Relaxed structures from a DFT study of Zn2SnO4 (P4122) with Hf on 3.12% of the Zn sites (7.7×10²⁰ cm⁻³); periodic array of neutral dopants, site beside 6 O, at the undoped r2SCAN lattice

They can include metastable forms, forms that only their symmetry keeps from distorting, and reference structures, such as a clean host or a free molecule. Many lattices were held, and may come from another functional.

A doped cell (1 Hf, 64 O, 16 Sn and 31 Zn atoms), relaxed in r2SCAN on the undoped crystal's lattice:
112
Lattice="6.133 6.133 8.6148 6.133 -6.133 -8.6148 -6.133 6.133 -8.6148" pbc="T T T"
Zn 1.613 1.558 -13.963
O 1.562 -0.058 -12.872
O 2.931 -1.582 -10.842
Zn 1.377 0.003 -10.768
Sn 1.425 3.061 -10.77
O 0.055 1.561 -10.708
O 2.925 1.573 -10.692
Zn 4.557 4.487 -9.753
Zn 4.574 -1.53 -9.711
Zn -1.545 4.544 -9.7
O 1.56 0.057 -8.678
O 1.578 2.922 -8.698
O 4.572 0.046 -8.551
Zn 0 1.381 -8.615
Sn 3.065 1.423 -8.62
O -1.546 6.157 -8.559
O 4.617 -3.263 -8.535
O -1.578 2.922 -8.531
O 4.559 2.923 -8.541
Zn 1.533 -1.534 -7.539
Zn 1.545 4.544 -7.53
O 6.09 -4.567 -6.559
Zn 4.763 0.017 -6.459
O -0.055 1.561 -6.522
O 3.218 1.58 -6.55
O 6.085 1.576 -6.524
Sn -1.425 3.061 -6.459
Sn 4.707 3.073 -6.469
Sn 4.666 -3.036 -6.423
O 3.19 -1.575 -6.39
O 6.069 -1.576 -6.407
O -2.918 4.558 -6.373
O -0.054 4.565 -6.393
O 3.208 4.576 -6.383
O 6.051 4.615 -6.426
Zn -1.365 6.127 -6.449
Zn 4.667 6.127 -6.366
Zn 1.566 1.563 -5.422
Zn 7.694 1.558 -5.385
Zn 1.533 7.692 -5.358
O 4.55 -2.934 -4.374
O 4.569 -0.058 -4.375
O -1.568 3.204 -4.38
O 4.563 3.214 -4.394
O -1.562 6.08 -4.362
Sn 3.064 -1.427 -4.313
Zn 6.135 -1.371 -4.303
O 7.695 -0.053 -4.253
O 1.563 -0.046 -4.277
Sn -3.061 4.703 -4.299
Sn 3.069 4.706 -4.302
Zn -0.002 4.762 -4.312
Zn 6.138 4.752 -4.306
O 4.57 6.087 -4.337
O 7.701 -2.929 -4.235
O 1.582 3.199 -4.24
O 7.707 3.21 -4.233
O 1.564 6.075 -4.24
Zn 4.6 1.559 -3.256
Zn -1.561 7.691 -3.23
Zn 4.567 7.696 -3.193
O 2.925 -1.557 -2.232
O 6.187 -1.568 -2.222
O 9.051 -1.575 -2.242
Zn 1.466 -0.006 -2.249
Zn 7.498 -0.006 -2.166
Sn 1.467 3.097 -2.192
Sn 7.553 3.071 -2.161
O 0.064 4.557 -2.208
O 2.943 4.558 -2.224
O 6.192 4.577 -2.219
Zn 1.369 6.15 -2.155
O 0.043 1.566 -2.056
O 2.91 1.557 -2.074
O 6.183 1.561 -2.088
O 9.057 1.574 -2.052
O 0.047 7.709 -2.091
O 2.915 7.713 -2.065
Sn 1.426 9.206 -2.146
Zn 4.6 4.599 -1.076
O 7.679 0.024 -0.056
O 1.516 2.87 -0.08
O 7.696 2.943 -0.076
O 1.561 6.179 -0.063
O 1.574 9.056 -0.074
O 1.561 0.057 -0.001
O 10.705 0.057 0.001
Hf 0 1.324 0
Sn 3.153 1.43 -0.016
Zn 6.133 1.366 0
Sn 9.113 1.43 0.016
Zn 0 7.504 0
Sn 3.068 7.556 0.005
O 4.569 2.943 0.076
O 4.573 6.19 0.063
Zn 1.559 4.603 1.096
Zn 1.576 10.62 1.138
O 3.209 1.574 2.052
O 6.083 1.561 2.088
O 9.356 1.557 2.074
O 3.208 7.706 2.077
Sn 4.713 3.071 2.161
O 3.202 4.551 2.227
O 6.074 4.577 2.219
Zn 4.756 6.136 2.154
O 4.559 3.21 4.233
Sn 3.061 4.703 4.299
Zn 6.128 4.752 4.306
O 4.571 6.075 4.257
O 7.703 3.214 4.394
Zn 4.52 7.691 5.348
O 6.214 4.615 6.426
